DFT results

Sr3AsSb (Pmmn) / HSE06 / volume: 36 Å³/atom
CaYZn10 (Pmmm) / LDA / density of states within about 0.4 eV of the Fermi level: 0.322 states/eV per atom
Ag5Cu2 (C2/m), neutral Ag self-interstitial (Ag_i), in the copper-rich limit, using a cell of 35 atoms / PET-OMAD-S (machine-learned potential) (remark: doubtful: a label or description may not fit the structure that was computed) / defect formation energy: 2.6 eV
Li2Nb2Se3S (P3m1) / HISS (remark: doubtful) / mean electron mass: 0.50 m_e